First-principles data

ZnCdSn$_2$As$_2$P$_2$ (No. 1); PET-OMat-S (machine-learned potential); bulk modulus: 53 GPa
TaMoGe2Si2 (#109); MACE-MPA-0 (machine-learned potential); bulk modulus: 180 GPa
ordered Hf$_{0.75}$Zr$_{0.25}$N (No. 47); GGA-PBEsol; bulk modulus: 286 GPa
ordered CdTe$_{0.125}$Se$_{0.875}$ (No. 156); bond-order (force field); bulk modulus: 48 GPa
Ti$_3$Mo$_3$Al$_2$C$_4$ (No. 156); PET-OMAD-S (machine-learned potential); bulk modulus: 188 GPa
SrAg$_2$Hg (No. 63); PET-OMAD-S (machine-learned potential); bulk modulus: 53 GPa
MgZnGe$_2$O$_6$ (No. 8); rigid-ion Morse (force field); bulk modulus: 134 GPa
Sn$_2$Sc$_2$Te$_5$ (No. 8); PET-MAD-S 1.6 (machine-learned potential); bulk modulus: 36 GPa